DFT results

compound; symmetry; system; method; result
Ca2TeSe; P4/mmm; As substituting for Se (site 1 of 3), 1 in 8; PBEsol; "calculated largest E_g near the Fermi energy 1.072 eV; calculated energy gap between occupied and unoccupied states 0.000 eV"
CsLi3S2; P-3m1; -; mBJ; harmonic average of the effective mass of holes over crystal directions 3.443 m_e
PbZnS2; P63mc, #186; Bi replacing Pb, 1 in 8; PBEsol; "calculated largest E_g near the Fermi energy 0.586 eV; calculated energy gap between occupied and unoccupied states 0.000 eV"
InGaS3; Cm, #8; (010) facet, 3.8 Å film; HSE06@PBE; VBM depth below vacuum 6.93 eV
In3GaSb4; R3m, #160; neutral In vacancy (site 1 of 3), 32-atom cell, from the pure elements; MACE-MPA-0 (machine-learned potential); defect formation enthalpy ΔH_f 1.24 eV
Sc4AlInN6; Cm, #8; -; vdW-DF-cx; calculated electronic band gap 0.75 eV
BaSrZrTiO6; F-43m; -; PBE; enthalpy of formation -3.18 eV atom⁻¹
NbMoS2Se2; P-6m2; In substituting for Nb, 1 in 4; PBE+D3(BJ); "lattice parameter a 3.327 Å; length of lattice vector c 12.24 Å; doped-site bond distance d_avg, averaged over the 6 nearest neighbours 2.597 Å; atomic volume change ΔΩ/Ω_0 2.557 %"
delta-Al3Ni2; P-3m1; (0001) surface, 14.7 Å film; PBE; "average nearest-neighbor distance ⟨d_NN⟩ 2.439 Å; film thickness measured between the outermost atomic centers 13.18 Å; minimum distance between any two atoms 2.424 Å"
CaGa; Cmcm, #63; (100) facet, 3.9 Å film; vdW-DF-cx; average DOS within approximately ±0.2 eV of the Fermi level 0.451 states/eV per atom
HfSSe; Cm, #8; -; LDA; calculated minimum vertical band gap 0.659 eV
BiSbSe2Te; C2/m; sheet, 1 layer; PBE+D3(BJ); "average nearest-neighbor distance ⟨d_NN⟩ 2.880 Å; z_max − z_min of the atomic positions 7.285 Å; lattice parameter a 4.139 Å; lattice parameter b 7.188 Å"